DFT results

According to r2SCAN+rVV10, an S atom (in F3S; bonded to 3 F, and to O of the surface) of reacted SF4 (split into F3S (on O and Zr) and F (on Zr)) on bare m-ZrO2(-111) surface (coverage 0.75 per nm²) (remark: other products may be lower) has a shortest bond length S-F of 1.56 Å, a longest bond length S-F of 1.86 Å, a bond length S-O (to the surface) of 1.52 Å and a height above the adsorbate-free surface's top heavy atom of 1.3 Å.